Computed values

## Si₂N₂O glass, reaction Si-O + HF → Si-F + H-O of one molecule with one Si-O bond, minimum over the sampled bonds of this type
r2SCAN on r2SCAN+rVV10 geometries results
remark: barely checked against measurements; a learned potential made the glass; probably about 0.2 eV too low, to judge by coupled cluster on molecules; the molecule may have easier ways to react; the attacked bond doesn't fully break
E(TS) − E(free molecule) − E(empty glass): 0.21 eV

## NH2 adsorbed on bare monoclinic HfO2(-111), coverage 0.76 per nm², intact
r2SCAN+rVV10 results
surface deformation energy: 0.25 eV
adsorbate contribution to the deformation energy: 0.04 eV
interaction energy of adsorbate and substrate frozen in their adsorbed geometries: -1.65 eV
adsorption energy contribution from nonlocal vdW correlation: -0.14 eV
ΔZPE_ads: 0.15 eV
highest harmonic wavenumber of the adsorbate: 3529 cm-1

## hydrolysis of Si(OSiH₃)(NH₂)₂-NHSiH₃ (a SiON cluster model) at the Si-N bond by liquid water, 3 additional explicit water molecules, pure water, associative mechanism
ωB97M-V/C-PCM//B3LYP-D4 results
remark: this method missed its lab check; ωB97M-V's Si-N barriers are far below those from measured etch rates
Gibbs energy of activation at 25 °C taken as the largest increase from the reactants or any preceding minimum: 86.5 kJ/mol
log10(k_Eyring/s⁻¹) per bond at 25 °C in pure water: -2.4

## the gas-phase dissociation GeClI3 → GeClI2 + I
B2GP-PLYP-D3(BJ)//ωB97X-D3(BJ) results
remark: not checked against measurements
dissociation energy at 0 K: 2.40 eV

## polar orthorhombic (Pca21) ZrO2 with N on 1.56% of the anion sites and F on 1.56% of the anion sites, stress-free, Zr32O62NF cell, single domain, axis 1 the long one and 3 along the polarization as counted from fluorite
DFT-HSE06 results
remark: not checked against measurements
elastic constant C44: 88 GPa
elastic constant C55: 82 GPa
elastic constant C66: 120 GPa

## Ta (Im3̄m), H bound to a monovacancy, nearest neighbors of H: 5 Ta
RPBE on rescaled r2SCAN geometries results
binding energy of interstitial hydrogen to the vacancy excluding ZPE (positive for attraction): 0.28 eV
Eb(H–vacancy) for interstitial H (positive = bound, incl. r²SCAN ZPE): 0.37 eV

## hydroxylated β-Ga₂O₃(010) at a terminal OH coverage of 5.8 nm⁻² and a bridging OH coverage of 5.8 nm⁻², surface O atom (bonded to H and Ga; accepting 2 H bonds from O, donating an H bond to O; 0.2 Å below the surface's top heavy atom; one of 6 alike)
PBEsol ΔSCF on r2SCAN+rVV10 geometries results
remark: its lab check passed, but had no case like this
O 1s core-electron binding energy (CEBE) relative to vacuum after calibration to a single measured line: 536.31 eV
O 1s relative binding energy (substrate line set to zero): 0.54 eV

## gas-phase reaction Nb(OtBu)5 + H2O → Nb(OH)(OtBu)4 + tBuOH
r2SCAN-D4//PBE0-D3(BJ) results
remark: not checked against measurements; the saddle lies below the separated products; the reactants first form a complex; the barrier from the reactants' complex may be much higher
ΔH‡ (298 K), one step, relative to separated reactants: -28.3 kJ/mol

## isolated Co atom on defective free-standing ML 1T-TiS₂ (one V_S, upper S sublayer)
r2SCAN+rVV10 results
remark: this method missed its lab check
E_sheet + E_free atom − E_sheet+atom at the most stable site: 4.17 eV
transition-state energy for penetration relative to the free atom: -2.50 eV
formation energy at the most stable site, referenced to bulk Co: 0.72 eV
energy relative to bulk Co at the transition state for passing through: 2.39 eV
energy at the global minimum site vs. adatom on the pristine sheet: 0.05 eV
energy at the through-sheet saddle point with respect to an adatom on the defect-free sheet: 1.72 eV

## amorphous InGaZnO₄ generated with a cooling rate of 3 K/ps, O atom (neighbours Zn at 1.92 Å (which has 4 O), Zn at 1.96 Å (4 O), In at 2.27 Å (5 O), In at 2.27 Å (6 O); 2.49 Å from the defect) at an O vacancy (charge +2; the missing O was bonded to 2 In and 1 Zn; nearest metals In at 2.2 Å, Zn at 2.5 Å, Ga at 2.9 Å, In at 3.4 Å and Zn at 3.5 Å), 1 eV line broadening, absolute energy scale set by the measured peak of ZnO
r2SCAN with a full core hole results
remark: such values missed their lab check; a learned potential made the glass
O K-edge absorption threshold (taken at a cross-section of 0.25 Mb): 531.46 eV
spectral centroid Ec of the oxygen K-edge absorption in the range 528 to 548 eV: 538.58 eV
oxygen K-edge absorption peak energy (1st of 4 peaks): 532.3 eV
E_peak (O K-edge XAS, 2nd of 4 peaks): 535.0 eV
O K-edge XANES peak position (peak 3 of 4): 539.0 eV
O K-edge XAS peak position (4th of 4 peaks): 542.2 eV

## the reaction Ir(hfac)(CO)* → Ir(hfac)* + CO* on Ir(211), hfac: hexafluoroacetylacetonate
rev-vdW-DF2 results
dTS(Ir-C), breaking bond: 2.34 Å
transition-state imaginary-mode wavenumber with immobile slab atoms, sign dropped: 227 cm-1
net charge on the adsorbate at the saddle point (Bader partitioning): -0.81 e
ΔZPE‡ (forward): -0.02 eV

## gas-phase dissociative ionization e⁻ + SiMe3Et → SiMe2Et + CH3⁺ + 2 e⁻
B2GP-PLYP-D3(BJ)//ωB97X-D3(BJ) results
remark: not checked against measurements
thermochemical onset at 0 K: 13.62 eV